Computed values

[r²SCAN+rVV10] Ca1 Si1 Zn1 (space group P63/mmc), (11-20) facet, 10.4 Å thin film: surface energy σ = 1.40 J/m^2
[DFT-PBEsol] CaYAuAg (space group F-43m), (110) surface, 7.6 Å film: surface energy σ = 0.91 J/m^2
[SevenNet-l3i5 (machine-learned potential)] Co5 Pd1 (space group P4/mmm), (110) facet, 5.4 Å thin film: surface energy σ = 2.35 J/m^2
[DFT-PBEsol] Ga5 Ni1 Pd1 Sr1 (space group Imm2), (010) facet, 10.7 Å thin film: surface energy σ = 1.19 J/m^2
[optB88-vdW] Ag1 Au1 Pt1 Zn1 (space group P4mm), (110) facet, 6.1 Å thin film (remark: doubtful: it includes the strain energy of another functional's geometry): surface energy σ = 1.48 J/m^2
[PET-OMat-S (machine-learned potential)] Rh5 Sc4 Zr1 (space group P4/mmm), (110) facet, 9.1 Å thin film: surface energy σ = 1.48 J/m^2
[DFT-r2SCAN] F4 Na1 V1 (space group P21/c), (001) facet, 7.3 Å thin film: surface energy σ = 0.60 J/m^2
[PET-OMat-S (machine-learned potential)] ordered AlP0.5As0.5 (space group Pca21), (100) facet, 3.4 Å thin film: surface energy σ = 0.41 J/m^2
[PET-OMat-S (machine-learned potential)] α-cristobalite SiO2 (space group P41212), (001) surface, 8.8 Å film: surface energy σ = 1.91 J/m^2; vs measured: SiO2 (amorphous): mean surface energy 0.259 J/m² (296 K, surface enthalpy, dried precipitated silica gel, heat of solution calorimetry)
[DFT-r2SCAN] Cu2 Sc3 (space group P4/mmm), (101) facet, 12.6 Å thin film: surface energy σ = 1.58 J/m^2
[vdW-DF2] As4 Be1 Sn2 Zn1 (space group I-42m), (100) facet, 14.4 Å thin film (remark: doubtful: it includes the strain energy of another functional's geometry): surface energy σ = 0.67 J/m^2
[PET-OMAD-S (machine-learned potential)] In3Al2P4Sb (space group R3m), (11-20) surface, 8.3 Å film: surface energy σ = 0.67 J/m^2
[MACE-MPA-0 (machine-learned potential)] Al3 Co2 Pd1 Zr3 (space group P-62m), (10-10) facet, 6.0 Å thin film: surface energy σ = 1.97 J/m^2
[DFT-r2SCAN] Br1 Li1 O2 Po1 (space group P21/m), (010) facet, 6.1 Å thin film: surface energy σ = 0.46 J/m^2
[optB86b-vdW+U] Cr1 Fr1 Se2 (space group R-3m), (11-20) facet, 3.9 Å thin film (remark: doubtful: it includes the strain energy of another functional's geometry): surface energy σ = 0.37 J/m^2
[PBEsol+SOC] Al1 Mn2 Mo1 (space group Fm-3m), (110) facet, 4.1 Å thin film (remark: doubtful: it includes the strain energy of another functional's geometry): surface energy σ = 2.17 J/m^2